Mg on InGaP₂ (110) | r²SCAN | interface energy: -1.01 J/m²
W on AlGaSb₂ (001) | r²SCAN | interface energy: 1.66 J/m²